| crystal | space group | method | remark | result | lab value |
|---|---|---|---|---|---|
| Cu1 S2 Tm1 | Pnma, #62 | DFT-HSE06 | 4f levels left out | theoretical direct band gap 2.75 eV | - |
| Fe2 K3 S4 | P-1, #2 | DFT-r2SCAN | - | theoretical direct band gap 1.28 eV | - |
| Tl3PbBr5 | P41 | DFT-HSE06 | - | theoretical direct band gap 3.50 eV | - |
| Al2 Mn1 Ni1 O6 | R3, #146 | r2SCAN+U | - | theoretical direct band gap 2.94 eV | - |
| Ca2 P2 Si1 Zn3 | P63/mmc, #194 | DFT-HSE06 | - | theoretical direct band gap 0.49 eV | - |
| Cu3BrCl2 | P42/mmc | DFT-HSE06 | - | theoretical direct band gap 2.54 eV | - |
| rock-salt RbBr | - | DFT-HSE06 | - | theoretical direct band gap 5.53 eV | band gap 7.4 eV (rocksalt) |
| Cs1 In1 Te4 Zn2 | P2, #3 | DFT-HSE06 | - | theoretical direct band gap 1.74 eV | - |
| P4 Ru1 | C2/c, #15 | DFT-PBE | - | theoretical direct band gap 1.23 eV | P4 Ru1 (r, CdP4 type, P21/c): band gap 0.38 eV (powder, 300 to 500 K, thermal gap, twice the resistivity activation energy, resistivity vs temperature) |
| YInSe2Br2 | Pmm2 | DFT-HSE06 | - | theoretical direct band gap 1.70 eV | - |
| Pt2TeCl6 | P-1 | DFT-HSE06 | - | theoretical direct band gap 2.58 eV | - |
| B13 Li3 N14 | Pc, #7 | r2SCANh | - | theoretical direct band gap 3.97 eV; mass per unit volume 2.06 g/cc; energy relative to the most stable decomposition products 32 meV atom⁻¹ | - |
| Ar2 K2 Pt1 S2 | Cmmm, #65 | DFT-HSE06 | - | theoretical direct band gap 1.94 eV | - |
| Br1 Cu1 O2 Pb1 | Cmmm, #65 | r2SCANh | - | theoretical direct band gap 0.81 eV; mass per unit volume 6.55 g/cc; energy relative to the most stable decomposition products 62 meV atom⁻¹ | - |
| Ga4 Hg1 P4 Se1 | R3m, #160 | DFT-HSE06 | - | theoretical direct band gap 1.64 eV | - |
| Cl12 Cs4 Sb1 Tl1 | P4/mmm, #123 | DFT-HSE06 | - | theoretical direct band gap 1.83 eV | - |
| Al1 H5 K2 Na1 | Cm, #8 | DFT-HSE06 | - | theoretical direct band gap 0.22 eV | - |
| BiAl4Se5 | P1 | DFT-HSE06 | - | theoretical direct band gap 1.54 eV | - |
| BaSi6ON8 | Imm2 | DFT-HSE06 | - | theoretical direct band gap 5.72 eV | - |
| B1 H4 Rb1 | Fm-3m, #225 | DFT-HSE06 | - | theoretical direct band gap 6.78 eV | - |
| I2 K1 Tl1 | Cm, #8 | DFT-HSE06 | - | theoretical direct band gap 3.44 eV | - |
| Cs2 F6 Po1 | Cmcm, #63 | DFT-HSE06 | - | theoretical direct band gap 6.40 eV; mass per unit volume 5.35 g/cc; energy relative to the most stable decomposition products 21 meV atom⁻¹ | - |
| Be1 Cr2 S4 | Imma, #74 | DFT-r2SCAN | - | theoretical direct band gap 0.37 eV | - |
| O3 V2 | P-1, #2 | r2SCAN+U | - | theoretical direct band gap 0.53 eV | O3 V2 (monoclinic, C2/c): optical gap 0.66 eV (low-temperature insulating phase) |
| Cl1 Li1 | P63/mmc, #194 | r2SCAN0 | - | theoretical direct band gap 9.08 eV; mass per unit volume 2.13 g/cc; energy relative to the most stable decomposition products 9 meV atom⁻¹ | Cl1 Li1 (rock salt, Fm-3m): band gap 9.4 eV (mostly low-temperature values); Cl1 Li1 (rock-salt, Fm-3m): density 2.068 g/cm³ (298 K) |
| Cs3Pb3Bi | P-1 | DFT-HSE06 | - | theoretical direct band gap 1.25 eV | - |
| Cl3 Fe1 | P-1, #2 | r2SCAN+rVV10 | - | theoretical direct band gap 1.09 eV | - |
| Al2 Cu2 Se5 Zn1 | C222, #21 | DFT-HSE06 | - | theoretical direct band gap 1.98 eV | - |
| KHBPO5 | P1 | DFT-HSE06 | - | theoretical direct band gap 8.24 eV | - |
| Pb3O2(SO4) | P21/m | DFT-HSE06 | - | theoretical direct band gap 3.94 eV | - |
| Ca1 N3 Nb1 Sr2 | Cmcm, #63 | DFT-HSE06 | - | theoretical direct band gap 1.59 eV | - |
| Cl6 Ni1 V1 | R-3, #148 | r2SCAN+U | - | theoretical direct band gap 0.97 eV | - |